Calculations on the (010) surface of CsGdSiS4 [P212121] with r2SCAN (remark: on (010), next to Gd and S) yield a kinetic barrier to dissociative adsorption of H$_{2}$ gas with the r2SCAN meta-GGA of 1.377 eV, a dissociation barrier of adsorbed H$_{2}$ (r2SCAN) of 1.44 eV, an E$_{TS}$(H$_{2}$ dissociation, r²SCAN) of 1.38 eV and a DFT-r2SCAN energy of side-by-side H$_{2}$ dissociation products of 1.35 eV.
Calculations on the (001) surface of AgAl3As2Te2 [P-4m2] with r2SCAN (remark: on (001), nearest to Ag) yield a kinetic barrier to dissociative adsorption of H$_{2}$ gas with the r2SCAN meta-GGA of 1.736 eV and an E$_{TS}$(H$_{2}$ dissociation, r²SCAN) of 1.74 eV.
Calculations on the (001) surface of Cu2HgGeTeSe3 [Cm] with r2SCAN (remark: on the first side of (001), next to Cu and Se) yield a kinetic barrier to dissociative adsorption of H$_{2}$ gas with the r2SCAN meta-GGA of 1.574 eV, a DFT-r2SCAN energy of side-by-side H$_{2}$ dissociation products of 1.51 eV and an E$_{TS}$(H$_{2}$ dissociation, r²SCAN) of 1.57 eV.
With r2SCAN, we obtain for the (010) surface of ordered Mg$_{0.25}$Zn$_{0.75}$O [Pmn2$_{1}$] (remark: on (010), nearest to O and Zn) a kinetic barrier to dissociative adsorption of H$_{2}$ gas with the r2SCAN meta-GGA of 0.042 eV, a dissociation barrier of adsorbed H$_{2}$ (r2SCAN) of 0.19 eV and an E$_{TS}$(H$_{2}$ dissociation, r²SCAN) of 0.04 eV.
With r2SCAN, we obtain for the (001) surface of BaAu$_{11}$Zn [C2/m] (remark: on the Au side of (001), next to Au) a kinetic barrier to dissociative adsorption of H$_{2}$ gas with the r2SCAN meta-GGA of 0.74 eV, a DFT-r2SCAN energy of side-by-side H$_{2}$ dissociation products of 0.19 eV and an E$_{TS}$(H$_{2}$ dissociation, r²SCAN) of 0.74 eV.
With r2SCAN, we obtain for the (001) surface of CuIn$_{3}$Sb$_{2}$Te$_{2}$ [P$\bar{4}$m2] (remark: on (001), nearest to Cu and Te) a kinetic barrier to dissociative adsorption of H$_{2}$ gas with the r2SCAN meta-GGA of 1.805 eV, a DFT-r2SCAN energy of side-by-side H$_{2}$ dissociation products of 1.74 eV and an E$_{TS}$(H$_{2}$ dissociation, r²SCAN) of 1.81 eV.
With r2SCAN, we obtain for the (010) surface of CaGd$_{2}$Ni$_{2}$Sn$_{7}$ [Cmmm] (remark: on (010), next to Ca and Sn) a kinetic barrier to dissociative adsorption of H$_{2}$ gas with the r2SCAN meta-GGA of 0.422 eV, a dissociation barrier of adsorbed H$_{2}$ (r2SCAN) of 0.54 eV and an E$_{TS}$(H$_{2}$ dissociation, r²SCAN) of 0.42 eV.
Calculations on the (102) surface of CuZn2GaTe4 [I-42m] with r2SCAN (remark: on (102), next to Ga and Te) yield a kinetic barrier to dissociative adsorption of H$_{2}$ gas with the r2SCAN meta-GGA of 1.08 eV, a DFT-r2SCAN energy of side-by-side H$_{2}$ dissociation products of 0.31 eV and an E$_{TS}$(H$_{2}$ dissociation, r²SCAN) of 1.08 eV.
Calculations on the (001) surface of stannite Ag$_{2}$CdGeSe$_{4}$ [I$\bar{4}$2m] with r2SCAN (remark: on (001), next to Ag and Se) yield a kinetic barrier to dissociative adsorption of H$_{2}$ gas with the r2SCAN meta-GGA of 1.643 eV and an E$_{TS}$(H$_{2}$ dissociation, r²SCAN) of 1.64 eV.
With r2SCAN, we obtain for the (110) surface of barium iridium trioxide [C2/c] (remark: on the second side of (110), next to Ba and O) a kinetic barrier to dissociative adsorption of H$_{2}$ gas with the r2SCAN meta-GGA of 0.842 eV, a dissociation barrier of adsorbed H$_{2}$ (r2SCAN) of 0.92 eV and an E$_{TS}$(H$_{2}$ dissociation, r²SCAN) of 0.84 eV.
Calculations on the (010) surface of Nb$_{5}$B$_{6}$ [Cmmm] with r2SCAN (remark: on the first side of (010), nearest to Nb) yield a kinetic barrier to dissociative adsorption of H$_{2}$ gas with the r2SCAN meta-GGA of 0.004 eV.
Calculations on the (001) surface of Ag$_{2}$SiS$_{3}$ [P2$_{1}$/c] with r2SCAN (remark: on (001), next to Ag and S) yield a kinetic barrier to dissociative adsorption of H$_{2}$ gas with the r2SCAN meta-GGA of 1.252 eV, a DFT-r2SCAN energy of side-by-side H$_{2}$ dissociation products of 0.69 eV and an E$_{TS}$(H$_{2}$ dissociation, r²SCAN) of 1.25 eV.
With r2SCAN, we obtain for the (110) surface of AgCuZnSiTe$_{4}$ [I$\bar{4}$] (remark: on (110), next to Ag and Cu) a kinetic barrier to dissociative adsorption of H$_{2}$ gas with the r2SCAN meta-GGA of 0.541 eV, a dissociation barrier of adsorbed H$_{2}$ (r2SCAN) of 0.71 eV, an E$_{TS}$(H$_{2}$ dissociation, r²SCAN) of 0.54 eV and a DFT-r2SCAN energy of side-by-side H$_{2}$ dissociation products of 0.50 eV.
With r2SCAN, we obtain for the (11-21) surface of Mg2In [P-62m] (remark: on the MgIn side of (11−21), next to Mg) a kinetic barrier to dissociative adsorption of H$_{2}$ gas with the r2SCAN meta-GGA of 0.607 eV, a DFT-r2SCAN energy of side-by-side H$_{2}$ dissociation products of -0.46 eV and an E$_{TS}$(H$_{2}$ dissociation, r²SCAN) of 0.61 eV.
Calculations on the (110) surface of chalcopyrite zinc silicon diarsenide [I$\bar{4}$2d] with r2SCAN (remark: on (110), nearest to As and Si) yield a kinetic barrier to dissociative adsorption of H$_{2}$ gas with the r2SCAN meta-GGA of 0.829 eV and an E$_{TS}$(H$_{2}$ dissociation, r²SCAN) of 0.83 eV.
With r2SCAN, we obtain for the (001) surface of Pt$_{2}$AuH$_{2}$ [I4/mmm] (remark: on (001), nearest to Pt) a kinetic barrier to dissociative adsorption of H$_{2}$ gas with the r2SCAN meta-GGA of 0.25 eV, an E$_{TS}$(H$_{2}$ dissociation, r²SCAN) of 0.25 eV and a DFT-r2SCAN energy of side-by-side H$_{2}$ dissociation products of -1.09 eV.
With r2SCAN, we obtain for the (0001) surface of In$_{2}$Ta$_{2}$NbSe$_{6}$ [R32] (remark: on (0001), nearest to In) a kinetic barrier to dissociative adsorption of H$_{2}$ gas with the r2SCAN meta-GGA of 2.456 eV and an E$_{TS}$(H$_{2}$ dissociation, r²SCAN) of 2.46 eV.
With r2SCAN, we obtain for the (0001) surface of Ca2Mg2Zn15 [R-3m] (remark: on the CaZn6 side of (0001), next to Ca and Zn) a kinetic barrier to dissociative adsorption of H$_{2}$ gas with the r2SCAN meta-GGA of 0.393 eV, a dissociation barrier of adsorbed H$_{2}$ (r2SCAN) of 0.48 eV, an E$_{TS}$(H$_{2}$ dissociation, r²SCAN) of 0.39 eV and a DFT-r2SCAN energy of side-by-side H$_{2}$ dissociation products of -0.59 eV.
With r2SCAN, we obtain for the (110) surface of Mg8Zr [I4/mmm] (remark: on (110), nearest to Mg) a kinetic barrier to dissociative adsorption of H$_{2}$ gas with the r2SCAN meta-GGA of 0.701 eV and an E$_{TS}$(H$_{2}$ dissociation, r²SCAN) of 0.70 eV.
Calculations on the (101) surface of ZrFeSi [Pnma] with r2SCAN (remark: on (101), with the saddle 0.33 eV below the gas) yield a kinetic barrier to dissociative adsorption of H$_{2}$ gas with the r2SCAN meta-GGA of 0 eV.
Calculations on the (110) surface of B2 LiMg [Pm-3m] with r2SCAN (remark: on (110), next to Li and Mg) yield a kinetic barrier to dissociative adsorption of H$_{2}$ gas with the r2SCAN meta-GGA of 0.312 eV, an E$_{TS}$(H$_{2}$ dissociation, r²SCAN) of 0.31 eV and a DFT-r2SCAN energy of side-by-side H$_{2}$ dissociation products of -0.51 eV.
With r2SCAN, we obtain for the (101) surface of titanium dodecaberyllide [I4/mmm] (remark: on the first side of (101), with the saddle 0.24 eV below the gas) a kinetic barrier to dissociative adsorption of H$_{2}$ gas with the r2SCAN meta-GGA of 0 eV.
With r2SCAN, we obtain for the (112) surface of Ni$_{4}$AuAl$_{3}$ [P4/mmm] (remark: on (112), nearest to Ni) a kinetic barrier to dissociative adsorption of H$_{2}$ gas with the r2SCAN meta-GGA of 0.098 eV.
Calculations on the (100) surface of MgZrZn$_{2}$ [P4/mmm] with r2SCAN (remark: on the ZrZn side of (100), with the saddle 0.27 eV below the gas) yield a kinetic barrier to dissociative adsorption of H$_{2}$ gas with the r2SCAN meta-GGA of 0 eV.